Computed values

Q: What does DFT-r2SCAN give for La8Zn2In (space group C2/m, #12)?
A: The worst-axis ρ0λ is 28.7 ×10⁻¹⁶ Ω m².

Q: What does DFT-r2SCAN give for La6Sn3N2 (space group I4/mmm, #139)?
A: The worst-axis ρ0λ is 320 ×10⁻¹⁶ Ω m².

Task: estimate the DFT-r2SCAN result for Sc6As5Te (space group C2/m, #12).
Answer: worst-axis ρ0λ 33.4 ×10⁻¹⁶ Ω m²

Q: What does DFT-r2SCAN give for Mn2Fe2NiIrAl2 (space group P-4m2)?
A: The worst-axis ρ0λ is 100 ×10⁻¹⁶ Ω m².

Task: estimate the DFT-r2SCAN result for Ti2Rh3 (space group I4/mmm, #139).
Answer: worst-axis ρ0λ 12.9 ×10⁻¹⁶ Ω m²

Q: What does DFT-r2SCAN give for Hf4AuSb (space group C2/m, #12)?
A: The worst-axis ρ0λ is 32.5 ×10⁻¹⁶ Ω m².

Q: What does DFT-r2SCAN give for Ba2Au4In2Ga (space group I4/mmm, #139)?
A: The worst-axis ρ0λ is 17.7 ×10⁻¹⁶ Ω m².

Q: What does DFT-r2SCAN give for Cu3MnS4 (space group I-42m, #121)?
A: The worst-axis ρ0λ is 17.2 ×10⁻¹⁶ Ω m² and the current spin polarization is 100 %.